Relaxed structures from a DFT study of interstitial H near the interface of Al2O3 on Al0.25Ga0.75N(0001)

They can include metastable forms and reference structures, such as a clean host or a free molecule. Learned potentials proposed many of the starting structures, and made any amorphous part.

A periodic cell (Al71Ga56H5N75O79, net moment 1 μB), relaxed in r2SCAN:
286
Lattice="11.4785 0 0 -0.4415 11.47 0 -0.3357 -0.4538 23.5157" pbc="T T T"
N 3.51 0.896 0.012
N 5.599 3.183 0.042
N 2.549 3.994 0.103
N 10.971 4.787 0.117
N 7.873 5.494 0.07
N 0.811 10.091 0.059
N 0.371 1.68 0.193
N 8.747 2.398 0.162
N 4.724 6.29 0.195
N 6.937 8.592 0.179
N 3.965 9.334 0.243
N 6.55 0.167 0.31
N 1.751 7.08 0.267
N 10.06 7.839 0.321
N 9.123 10.919 0.324
Al 5.192 1.458 0.727
Ga 2.192 2.178 0.721
Ga 7.377 3.722 0.695
Ga 2.578 10.624 0.748
Ga 10.496 3.002 0.757
Ga 4.335 4.47 0.763
Ga 1.242 5.253 0.797
Ga 9.594 6 0.812
Ga 6.557 6.762 0.772
Al 3.502 7.577 0.834
Ga 0.371 8.352 0.846
Ga 10.966 11.336 0.8
Al 8.297 0.717 0.88
Ga 8.683 9.088 0.892
Al 5.681 9.837 0.851
N 5.18 1.394 2.666
N 2.162 2.169 2.692
N 10.526 2.968 2.705
N 7.407 3.725 2.686
N 4.324 4.489 2.719
N 1.252 5.302 2.748
N 6.532 6.796 2.727
N 3.407 7.56 2.721
N 5.67 9.893 2.737
N 2.561 10.67 2.71
N 10.956 11.37 2.743
N 8.248 0.682 2.756
N 9.624 6.011 2.762
N 0.404 8.305 2.786
N 8.734 9.088 2.808
Al 6.51 0.182 3.334
Al 3.451 0.932 3.328
Ga 0.374 1.695 3.35
Ga 5.646 3.194 3.316
Ga 2.557 3.974 3.338
Ga 4.761 6.284 3.343
Ga 3.878 9.364 3.337
Ga 8.744 2.474 3.351
Ga 10.962 4.745 3.376
Ga 7.841 5.503 3.353
Al 1.693 7.044 3.366
Ga 10.079 7.806 3.375
Ga 6.959 8.578 3.396
Ga 0.817 10.114 3.386
Ga 9.171 10.889 3.385
N 6.524 0.178 5.233
N 3.411 0.895 5.243
N 0.318 1.721 5.305
N 8.788 2.476 5.307
N 5.649 3.213 5.271
N 2.549 3.974 5.288
N 10.934 4.704 5.333
N 7.816 5.543 5.305
N 4.801 6.313 5.3
N 1.672 7.033 5.263
N 10.04 7.836 5.324
N 6.993 8.559 5.346
N 3.845 9.385 5.287
N 0.832 10.125 5.331
N 9.176 10.837 5.336
Ga -0.084 -0.085 5.948
Ga 8.288 0.679 5.915
Ga 5.18 1.429 5.894
Ga 2.104 2.189 5.936
Al 10.509 2.957 5.94
Ga 7.419 3.733 5.911
Ga 4.325 4.506 5.882
Ga 1.228 5.253 5.941
Ga 9.611 6.024 5.911
Al 6.534 6.804 5.902
Ga 3.435 7.58 5.906
Ga 0.353 8.324 5.924
Al 8.738 9.083 5.918
Ga 5.637 9.866 5.905
Al 2.558 10.63 5.913
N 5.162 1.446 7.844
N 10.499 2.904 7.849
N 4.272 4.495 7.822
N 6.535 6.805 7.789
N 8.753 9.093 7.811
N 2.574 10.606 7.811
N -0.055 -0.053 7.903
N 8.286 0.705 7.872
N 2.061 2.227 7.912
N 7.439 3.699 7.863
N 1.254 5.224 7.914
N 9.62 6.009 7.851
N 3.437 7.622 7.858
N 0.351 8.312 7.87
N 5.587 9.874 7.853
Ga 5.628 3.236 8.434
Ga 4.76 6.297 8.409
Ga 6.964 8.616 8.431
Ga 6.502 0.191 8.492
Ga 3.398 0.92 8.5
Al 0.331 1.687 8.527
Al 8.748 2.447 8.452
Al 2.574 3.969 8.469
Ga 10.909 4.719 8.496
Ga 7.843 5.522 8.46
Ga 1.682 7.051 8.494
Ga 10.059 7.791 8.492
Al 3.859 9.377 8.463
Ga 0.813 10.092 8.517
Ga 9.195 10.88 8.479
N 8.769 2.466 10.336
N 4.765 6.276 10.33
N 5.597 3.273 10.371
N 2.65 3.981 10.377
N 7.812 5.535 10.409
N 10.058 7.756 10.434
N 6.935 8.695 10.365
N 3.854 9.414 10.361
N 9.209 10.877 10.418
N 6.455 0.205 10.453
N 3.366 0.889 10.469
N 0.297 1.682 10.472
N 10.875 4.696 10.468
N 1.694 7.028 10.464
N 0.855 10.043 10.475
Ga 7.399 3.716 10.909
Ga 1.234 5.202 10.88
Ga 6.502 6.862 10.949
Ga 8.279 0.677 11.045
Ga 5.12 1.515 11.024
Ga 2.08 2.228 11.044
Al 10.451 2.929 11.026
Al 4.374 4.562 10.986
Ga 3.492 7.597 10.966
Ga 8.746 9.104 10.986
Al 5.595 9.906 10.981
Ga -0.067 -0.189 11.148
Ga 0.337 8.256 11.122
Al 2.549 10.6 11.102
Ga 9.541 6.01 11.168
H 8.321 0.661 12.574
O 7.315 3.372 12.744
O 1.169 4.993 12.713
O 6.592 7.33 12.717
O 5.338 9.9 12.723
O 4.721 2.028 12.844
O 10.39 2.983 12.85
O 4.708 4.761 12.756
O 3.861 7.477 12.773
O 9.057 8.944 12.805
O -0.265 10.698 12.926
O 2.585 10.796 12.903
O 1.864 2.428 12.956
O 8.999 6.095 13.002
O 0.215 7.846 12.999
Al 8.153 7.635 13.546
Al 5.67 3.392 13.627
Al 0.507 3.555 13.63
Al 8.742 2.857 13.728
Al 5.32 8.278 13.688
Al 3.962 6.037 13.807
Al 0.83 6.377 13.772
Al 4.163 10.718 13.82
Al 10.574 9.17 13.931
Al 3.296 2.165 13.976
Al 1.091 11.142 14.144
O 8.615 1.272 14.564
O -0.361 5.364 14.601
O 2.385 6.192 14.672
O 6.958 8.549 14.748
O 5.487 0.407 14.825
Al 9.337 5.7 14.796
O 0.347 0.822 14.921
O 4.118 3.522 14.86
O 5.096 6.764 14.911
O 4.242 9.293 14.855
O 3.034 0.727 15.014
O 9.023 3.942 15.045
O 9.609 7.599 14.972
O 0.686 9.595 15.016
O 6.661 2.919 15.087
O 9.44 10.186 15.084
Al 10.093 0.44 15.178
Al 6.997 1.088 15.428
O 0.848 3.347 15.357
O 7.52 5.843 15.518
Al 7.985 9.544 15.839
Al 6.508 7.226 16.001
Al 7.496 4.132 16.172
Al -0.103 4.723 16.319
Al 4.447 0.77 16.371
Al 0.483 1.901 16.43
Al 2.318 6.406 16.444
O 7.239 11.014 16.399
Al 4.012 9.023 16.544
Al 4.321 3.872 16.596
O 10.231 1.309 16.683
O 2.462 8.166 16.727
O 9.749 5.698 16.8
Al 0.995 9.347 16.771
H 1.514 -0.199 16.899
O 0.737 6.088 16.946
Al 9.687 7.496 16.884
O 6.117 1.339 17.042
O 8.002 8.166 16.968
O 3.798 2.289 17.226
O 5.924 4.421 17.225
O 5.303 7.941 17.212
O 3.265 5.155 17.298
O 10.839 8.814 17.309
O 3.922 10.653 17.291
O -0.171 3.364 17.525
O 1.393 1.026 17.719
O 8.496 3.7 17.66
Al 7.144 0.294 17.93
Al 9.613 2.367 17.931
Al 9.098 5.257 18.528
O 1.637 9.775 18.522
O 8.488 1.098 18.651
O 9.74 7.125 18.848
Al 5.088 7.564 18.936
Al 3.511 2.292 18.982
Al 5.951 4.567 19.036
Al 10.272 9.171 18.992
Al 1.515 -0.112 19.129
O 5.868 10.703 19.077
O 2.159 3.511 19.203
Al 2.932 5.215 19.22
O 8.671 10.014 19.201
Al 4.027 10.537 19.19
Al 0.29 3.366 19.315
O 4.678 5.895 19.309
O 3.766 8.683 19.294
O -0.631 10.877 19.257
O 3.359 0.554 19.444
O 10.607 2.021 19.44
O 10.661 4.834 19.448
O 1.697 6.531 19.385
Al 9.847 0.366 19.561
O 4.946 3.185 19.586
O 7.567 5.137 19.574
Al 1.955 8.326 19.563
Al -0.173 6.556 19.676
Al 7.09 9.612 19.713
O 6.515 8.003 19.797
O 0.115 8.388 19.983
O 1.583 -0.324 21.054
O 0.562 3.531 21.194
O 3.073 5.016 21.151
O 3.961 10.534 21.164
O 9.312 0.523 21.292
O 6.742 1.954 21.262
O 3.447 2.209 21.382
O 10.809 6.255 21.444
O 2.049 8.574 21.372
Al 5.296 2.862 21.493
O 8.955 3.753 21.467
O 5.832 4.686 21.458
Al 7.621 5.052 21.519
O 7.221 9.685 21.488
Al 3.184 0.377 21.562
O 8.031 6.845 21.605
O 4.837 7.554 21.598
O 10.014 9.189 21.622
Al 0.473 9.517 21.623
Al 2.256 3.549 21.739
Al 10.607 4.449 21.727
Al 6.635 7.991 21.746
Al 8.363 2.025 21.785
Al 4.487 5.808 21.841
Al 3.681 8.919 21.889
Al 9.645 7.45 22.009
Al 8.743 10.388 22.02
H 0.029 1.199 22.687
H 6.25 -0.298 22.8
H 1.379 6.654 22.762

A periodic cell (Al71Ga56H5N75O79, charge +1), relaxed in r2SCAN:
286
Lattice="11.4785 0 0 -0.4415 11.47 0 -0.3357 -0.4538 23.5157" pbc="T T T"
N 5.596 3.182 0.022
N 2.555 3.985 0.085
N 10.976 4.789 0.125
N 7.879 5.495 0.071
N 0.812 10.089 0.052
N 0.37 1.678 0.192
N 8.756 2.397 0.163
N 4.724 6.293 0.196
N 6.933 8.593 0.173
N 3.961 9.336 0.235
N 6.55 0.166 0.303
N 1.753 7.078 0.264
N 10.06 7.841 0.318
N 9.125 10.917 0.319
Al 5.191 1.454 0.718
Ga 2.187 2.178 0.722
Ga 7.386 3.722 0.698
Ga 10.501 3.002 0.767
Ga 4.335 4.472 0.762
Ga 1.25 5.251 0.799
Ga 9.598 6.002 0.822
Ga 6.559 6.762 0.775
Al 3.5 7.578 0.837
Ga 0.371 8.349 0.849
Ga 2.575 10.621 0.751
Ga 10.965 11.334 0.803
Al 8.299 0.715 0.88
Ga 8.68 9.088 0.893
Al 5.679 9.837 0.85
N 5.178 1.392 2.654
N 2.161 2.166 2.688
N 10.527 2.967 2.71
N 7.406 3.722 2.681
N 4.324 4.486 2.712
N 1.255 5.299 2.746
N 6.532 6.794 2.726
N 3.406 7.559 2.721
N 5.668 9.89 2.734
N 2.56 10.669 2.706
N 10.956 11.367 2.742
N 8.247 0.679 2.754
N 9.625 6.01 2.766
N 0.404 8.302 2.785
N 8.732 9.085 2.807
Al 6.509 0.18 3.332
Al 3.451 0.929 3.328
Ga 5.645 3.19 3.315
Ga 2.558 3.971 3.341
Ga 4.76 6.282 3.344
Ga 3.877 9.362 3.34
Ga 0.374 1.691 3.353
Ga 8.743 2.47 3.353
Ga 10.964 4.744 3.38
Ga 7.84 5.5 3.355
Al 1.694 7.042 3.369
Ga 10.078 7.805 3.38
Ga 6.958 8.576 3.398
Ga 0.817 10.111 3.389
Ga 9.17 10.886 3.388
N 6.522 0.173 5.23
N 3.409 0.891 5.242
N 0.318 1.715 5.306
N 8.786 2.471 5.307
N 5.647 3.209 5.268
N 2.548 3.97 5.289
N 10.934 4.7 5.335
N 7.814 5.538 5.305
N 4.798 6.308 5.299
N 1.671 7.029 5.265
N 10.04 7.833 5.326
N 6.991 8.555 5.347
N 3.843 9.381 5.288
N 0.832 10.12 5.332
N 9.175 10.832 5.337
Ga 8.287 0.673 5.915
Ga 5.179 1.424 5.894
Ga 2.103 2.184 5.938
Al 10.508 2.951 5.939
Ga 7.417 3.727 5.91
Ga 4.324 4.501 5.884
Ga 1.228 5.249 5.944
Ga 9.61 6.02 5.911
Al 6.531 6.799 5.902
Ga 3.434 7.575 5.91
Ga 0.353 8.32 5.928
Al 8.737 9.078 5.921
Ga 5.635 9.862 5.906
Al 2.556 10.626 5.915
Ga -0.085 -0.09 5.95
N 5.16 1.44 7.843
N 10.496 2.895 7.85
N 4.269 4.488 7.824
N 6.53 6.798 7.79
N 8.752 9.087 7.815
N 2.57 10.599 7.814
N -0.055 -0.06 7.907
N 8.284 0.697 7.872
N 2.059 2.22 7.915
N 7.435 3.692 7.863
N 1.252 5.218 7.919
N 9.617 6.005 7.852
N 3.434 7.615 7.865
N 0.35 8.308 7.876
N 5.584 9.867 7.854
Al 8.744 2.44 8.45
Ga 5.624 3.23 8.434
Ga 4.757 6.288 8.412
Ga 6.961 8.608 8.426
Ga 6.501 0.185 8.488
Ga 3.397 0.913 8.498
Al 0.329 1.68 8.527
Al 2.572 3.962 8.469
Ga 10.905 4.712 8.489
Ga 7.84 5.515 8.455
Ga 1.678 7.046 8.497
Ga 10.059 7.785 8.494
Al 3.855 9.371 8.465
Ga 0.812 10.088 8.523
Ga 9.194 10.875 8.479
N 8.761 2.457 10.335
N 4.76 6.263 10.338
N 6.453 0.194 10.45
N 5.591 3.265 10.376
N 2.644 3.972 10.381
N 7.808 5.526 10.405
N 10.06 7.75 10.443
N 6.933 8.683 10.362
N 3.849 9.408 10.367
N 9.21 10.871 10.422
N 3.367 0.881 10.47
N 0.295 1.672 10.479
N 10.867 4.687 10.461
N 1.687 7.021 10.474
N 0.855 10.039 10.49
Ga 7.394 3.708 10.905
Ga 1.224 5.192 10.87
Ga 6.5 6.853 10.941
Ga 8.275 0.668 11.041
Ga 5.121 1.504 11.019
Ga 2.08 2.217 11.036
Al 10.443 2.92 11.017
Al 4.366 4.549 10.992
Ga 3.487 7.589 10.961
Ga 8.743 9.097 10.975
Al 5.595 9.896 10.971
Ga 0.336 8.254 11.132
Al 2.549 10.599 11.109
Ga -0.068 -0.197 11.156
Ga 9.535 6 11.157
H 8.309 0.648 12.57
O 7.309 3.371 12.744
O 1.134 4.976 12.705
O 6.583 7.312 12.716
O 5.348 9.882 12.716
O 4.728 2.003 12.85
O 10.384 2.972 12.845
O 4.681 4.727 12.78
O 3.854 7.472 12.772
O 9.046 8.948 12.8
O 2.593 10.824 12.924
O 1.873 2.4 12.962
O 8.987 6.093 12.995
O 0.226 7.871 13.041
O -0.251 10.678 12.952
Al 8.143 7.635 13.534
Al 5.669 3.369 13.631
Al 0.513 3.519 13.596
Al 8.737 2.858 13.723
Al 5.318 8.262 13.679
Al 3.961 6.033 13.796
Al 0.821 6.362 13.764
Al 4.182 10.691 13.803
Al 10.55 9.178 13.914
Al 3.307 2.128 13.979
Al 1.097 11.168 14.165
O 8.606 1.266 14.551
O -0.386 5.407 14.613
O 2.384 6.14 14.653
O 6.942 8.542 14.744
O 5.474 0.39 14.823
Al 9.315 5.698 14.778
O 4.238 9.279 14.849
O 0.31 0.842 14.9
O 4.126 3.436 14.916
O 5.084 6.753 14.913
O 9.023 3.939 15.047
O 9.56 7.599 14.971
O 2.998 0.743 15.081
O 6.672 2.905 15.083
O 0.732 9.685 15.127
O 9.437 10.174 15.088
Al 10.065 0.428 15.167
O 0.821 3.372 15.333
Al 6.992 1.084 15.41
O 7.506 5.83 15.54
Al 7.968 9.538 15.829
Al 6.492 7.218 15.998
Al 7.488 4.119 16.177
Al -0.132 4.752 16.309
Al 4.47 0.735 16.371
Al 0.388 1.946 16.358
Al 2.345 6.323 16.42
O 7.238 11.021 16.39
Al 4.017 8.998 16.534
Al 4.309 3.791 16.646
O 10.202 1.304 16.68
O 2.5 8.076 16.709
O 9.739 5.698 16.812
Al 0.985 9.106 16.757
O 0.748 6.1 16.93
Al 9.625 7.481 16.876
O 6.104 1.341 17.032
O 7.967 8.175 16.977
O 5.91 4.369 17.239
O 5.298 7.927 17.215
O 3.745 2.209 17.345
O 3.253 5.085 17.311
O 10.804 8.764 17.279
O 3.929 10.629 17.285
H 2.301 1.428 17.42
O -0.184 3.372 17.505
O 1.405 1.068 17.637
O 8.487 3.703 17.668
Al 7.148 0.305 17.921
Al 9.601 2.374 17.935
O 1.582 9.762 18.36
Al 9.093 5.262 18.536
O 8.486 1.106 18.653
O 9.721 7.136 18.86
Al 5.075 7.568 18.94
Al 5.967 4.581 19.039
Al 10.259 9.167 18.961
Al 1.516 -0.151 19.079
O 5.88 10.714 19.073
O -0.633 10.901 19.13
Al 3.562 2.296 19.186
O 2.162 3.5 19.224
Al 2.924 5.216 19.223
O 8.678 10.022 19.204
Al 4.058 10.538 19.184
Al 0.285 3.381 19.311
O 4.672 5.894 19.294
O 3.741 8.702 19.26
O 3.313 0.506 19.391
O 10.626 2.017 19.419
O 10.667 4.846 19.427
O 1.692 6.538 19.374
Al 9.852 0.366 19.547
Al 1.946 8.338 19.528
O 5.017 3.185 19.626
O 7.572 5.151 19.578
Al -0.182 6.565 19.671
Al 7.096 9.616 19.713
O 6.501 8.015 19.795
O 0.122 8.413 19.943
O 1.563 -0.359 21
O 3.082 5.01 21.144
O 3.954 10.535 21.146
O 0.552 3.541 21.189
O 9.344 0.523 21.284
O 6.773 1.941 21.27
O 3.423 2.183 21.277
O 2.047 8.579 21.342
O 10.812 6.266 21.436
Al 5.357 2.878 21.526
O 8.966 3.761 21.463
O 5.844 4.705 21.47
Al 7.632 5.064 21.533
O 7.229 9.69 21.484
Al 3.154 0.345 21.565
O 8.03 6.856 21.601
O 4.827 7.558 21.58
O 10.024 9.189 21.605
Al 0.467 9.498 21.626
Al 2.244 3.551 21.727
Al 10.611 4.46 21.747
Al 6.632 7.998 21.748
Al 8.392 2.026 21.791
Al 4.487 5.813 21.849
Al 3.673 8.918 21.888
Al 9.642 7.454 22.01
Al 8.752 10.39 22.018
H 0.018 1.201 22.686
H 6.258 -0.299 22.793
H 1.38 6.65 22.759
N 3.166 0.443 23.506

A periodic cell (Al71Ga56H5N75O79, charge +1), relaxed in r2SCAN:
286
Lattice="11.4785 0 0 -0.4415 11.47 0 -0.3357 -0.4538 23.5157" pbc="T T T"
N 3.486 0.891 0.021
N 5.572 3.183 0.04
N 2.523 4.004 0.13
N 10.944 4.799 0.12
N 7.836 5.499 0.066
N 0.795 10.097 0.064
N 0.35 1.687 0.201
N 8.715 2.402 0.153
N 4.706 6.294 0.202
N 6.913 8.598 0.187
N 6.529 0.168 0.32
N 1.729 7.085 0.281
N 10.035 7.848 0.329
N 3.941 9.334 0.257
N 9.107 10.926 0.334
Al 5.17 1.463 0.731
Ga 2.175 2.183 0.73
Ga 7.343 3.723 0.69
Ga 10.468 3.009 0.752
Ga 4.318 4.468 0.77
Ga 1.214 5.259 0.811
Ga 9.563 6.004 0.812
Ga 6.533 6.768 0.782
Al 3.481 7.577 0.848
Ga 2.559 10.628 0.765
Ga 10.95 11.343 0.81
Al 8.276 0.724 0.885
Ga 0.349 8.357 0.853
Ga 8.66 9.096 0.903
Al 5.658 9.841 0.864
N 5.166 1.396 2.677
N 2.148 2.17 2.706
N 10.509 2.971 2.708
N 7.392 3.728 2.692
N 4.311 4.492 2.732
N 6.516 6.8 2.74
N 3.393 7.561 2.738
N 2.547 10.671 2.728
N 8.234 0.685 2.764
N 1.234 5.306 2.764
N 9.605 6.015 2.766
N 0.389 8.309 2.796
N 8.718 9.092 2.82
N 5.654 9.894 2.752
N 10.943 11.373 2.754
Al 6.497 0.186 3.343
Al 3.439 0.934 3.339
Ga 5.633 3.195 3.322
Ga 2.544 3.977 3.344
Ga 0.36 1.7 3.354
Ga 8.729 2.476 3.355
Ga 10.944 4.747 3.378
Ga 7.826 5.504 3.358
Ga 4.747 6.285 3.354
Al 1.677 7.047 3.377
Ga 10.063 7.808 3.38
Ga 6.946 8.581 3.407
Ga 3.864 9.366 3.351
Ga 0.803 10.117 3.397
Ga 9.158 10.893 3.393
N 6.519 0.177 5.247
N 3.405 0.896 5.26
N 0.314 1.722 5.317
N 8.783 2.474 5.319
N 5.644 3.212 5.287
N 2.545 3.976 5.303
N 10.927 4.704 5.342
N 7.81 5.543 5.317
N 4.793 6.315 5.318
N 1.664 7.036 5.28
N 10.033 7.838 5.335
N 3.839 9.387 5.309
N 0.826 10.127 5.347
N 9.17 10.838 5.349
N 6.987 8.562 5.363
Ga 8.283 0.677 5.924
Ga 5.176 1.427 5.904
Ga 2.099 2.19 5.944
Al 10.506 2.957 5.944
Ga 7.416 3.731 5.914
Ga 4.32 4.505 5.89
Ga 1.221 5.252 5.943
Ga 9.607 6.024 5.915
Al 6.53 6.806 5.908
Ga 3.428 7.581 5.915
Ga 0.344 8.328 5.931
Al 8.734 9.085 5.928
Ga 5.633 9.868 5.917
Al 2.55 10.633 5.926
Ga 11.388 -0.082 5.957
N 4.278 4.495 7.843
N 6.538 6.805 7.802
N 8.757 9.094 7.829
N 2.571 10.609 7.834
N -0.054 -0.054 7.921
N 8.286 0.699 7.891
N 5.166 1.44 7.864
N 2.066 2.227 7.931
N 10.506 2.901 7.859
N 7.446 3.695 7.874
N 1.255 5.221 7.927
N 9.625 6.009 7.864
N 3.433 7.623 7.882
N 0.347 8.317 7.886
N 5.59 9.874 7.876
Ga 5.637 3.229 8.434
Ga 4.766 6.298 8.403
Ga 6.97 8.615 8.439
Ga 6.507 0.19 8.513
Ga 3.401 0.923 8.515
Al 0.338 1.685 8.536
Al 8.759 2.441 8.453
Al 2.578 3.969 8.478
Ga 10.913 4.715 8.501
Ga 7.849 5.519 8.457
Ga 1.668 7.046 8.486
Ga 10.059 7.79 8.502
Al 3.86 9.383 8.465
Ga 0.81 10.094 8.532
Ga 9.199 10.88 8.495
N 8.794 2.454 10.339
N 4.774 6.291 10.346
N 5.619 3.264 10.381
N 2.666 3.985 10.396
N 7.822 5.528 10.412
N 6.95 8.685 10.381
N 3.858 9.409 10.381
N 9.222 10.875 10.446
N 6.463 0.196 10.497
N 3.376 0.891 10.503
N 0.316 1.677 10.489
N 10.888 4.691 10.483
N 1.684 7.025 10.476
N 10.067 7.751 10.457
N 0.859 10.043 10.505
Ga 7.431 3.704 10.888
Ga 1.241 5.195 10.899
Ga 3.478 7.585 10.873
Ga 5.126 1.518 11.045
Al 10.474 2.922 11.034
Al 4.4 4.561 10.969
Ga 6.525 6.856 10.953
Ga 8.758 9.102 11
Al 5.611 9.886 10.996
Ga 8.296 0.678 11.064
Ga 2.088 2.234 11.064
Ga 0.336 8.259 11.139
Al 2.553 10.603 11.12
Ga -0.055 -0.183 11.178
Ga 9.549 5.999 11.17
H 8.364 0.697 12.599
O 7.392 3.335 12.729
O 4.833 4.787 12.707
O 1.19 5.004 12.738
O 6.593 7.298 12.735
O 5.346 9.807 12.739
O 3.762 7.411 12.829
O 9.072 8.945 12.827
O 4.72 2.094 12.894
O 10.429 2.962 12.864
O 2.616 10.75 12.931
O 1.867 2.454 12.982
O 9.011 6.086 13.005
O -0.231 10.73 12.984
O 0.27 7.884 13.062
H 3.076 7.902 13.315
Al 5.777 3.41 13.547
Al 8.176 7.619 13.561
Al 8.809 2.818 13.721
Al 0.509 3.575 13.678
Al 0.799 6.359 13.809
Al 5.391 8.218 13.759
Al 4.2 10.668 13.819
Al 10.581 9.207 13.945
Al 3.296 2.281 14.011
Al 3.993 5.711 14.012
Al 1.579 -0.267 14.19
O 8.657 1.279 14.634
O -0.387 5.297 14.586
O 2.38 6.224 14.684
O 5.528 0.353 14.802
O 4.017 3.854 14.814
Al 9.312 5.669 14.809
O 6.967 8.526 14.771
O 4.212 9.223 14.848
O 5.104 6.717 14.922
O 0.406 0.828 15.037
O 3.069 0.802 15.003
O 8.983 3.913 15.042
O 9.609 7.579 14.984
O 6.567 2.925 15.091
O 0.767 9.694 15.128
O 9.469 10.186 15.114
Al 10.143 0.442 15.271
Al 7.015 1.072 15.427
O 0.893 3.362 15.407
O 7.514 5.828 15.505
Al 8.007 9.524 15.86
Al 6.523 7.2 16.052
Al 7.467 4.121 16.181
Al 4.487 0.769 16.338
Al -0.125 4.734 16.339
O 7.255 10.993 16.405
Al 0.549 1.932 16.547
Al 2.303 6.394 16.465
Al 4.336 3.947 16.604
Al 4.017 9.028 16.571
O 2.486 8.131 16.748
O 10.304 1.275 16.788
O 9.724 5.666 16.797
Al 0.977 9.166 16.786
O 0.677 6.179 16.861
Al 9.671 7.455 16.914
O 6.136 1.328 17.022
O 7.991 8.135 16.98
O 3.824 2.328 17.076
O 5.92 4.474 17.241
O 5.299 7.938 17.219
O 3.239 5.17 17.311
O 10.794 8.804 17.29
O 3.931 10.672 17.268
O -0.217 3.405 17.542
O 8.464 3.692 17.66
Al 7.152 0.286 17.928
O 1.526 1.329 17.967
Al 9.595 2.382 17.952
O 1.56 9.833 18.374
O 8.471 1.107 18.648
Al 9.065 5.241 18.554
Al 3.259 2.253 18.773
O 9.726 7.11 18.837
Al 5.055 7.59 18.954
Al 10.268 9.227 18.971
Al 1.514 -0.06 19.108
Al 5.879 4.56 19.081
O 5.882 10.706 19.079
O 2.092 3.601 19.19
O 3.729 8.743 19.242
O 8.667 10.025 19.196
Al 4.066 10.584 19.216
O -0.642 10.94 19.18
Al 0.265 3.372 19.337
Al 2.909 5.232 19.265
O 4.634 5.93 19.321
O 1.672 6.574 19.347
O 3.397 0.551 19.449
O 10.547 2.067 19.478
O 4.77 3.197 19.511
O 10.636 4.846 19.479
Al 1.93 8.38 19.525
Al 9.832 0.398 19.567
O 7.525 5.129 19.575
Al -0.195 6.578 19.69
Al 7.095 9.612 19.727
O 6.489 8.017 19.803
O 0.104 8.436 19.945
O 1.575 -0.328 21.019
O 6.7 1.997 21.211
O 0.537 3.533 21.216
O 3.024 5.043 21.178
O 3.965 10.539 21.183
O 9.278 0.529 21.291
O 2.036 8.598 21.342
O 3.395 2.211 21.436
Al 5.211 2.849 21.419
O 5.78 4.679 21.404
O 8.924 3.768 21.472
Al 7.582 5.05 21.518
O 10.801 6.288 21.452
O 7.22 9.683 21.496
Al 3.172 0.389 21.561
O 8.007 6.848 21.604
O 4.807 7.567 21.591
O 10.009 9.203 21.618
Al 0.461 9.53 21.631
Al 10.581 4.465 21.724
Al 8.318 2.04 21.772
Al 2.226 3.557 21.767
Al 4.455 5.818 21.849
Al 6.613 7.997 21.758
Al 3.656 8.931 21.909
Al 9.618 7.463 22.018
Al 8.734 10.399 22.033
H 0.011 1.21 22.695
H 6.224 -0.303 22.809
H 1.359 6.651 22.776
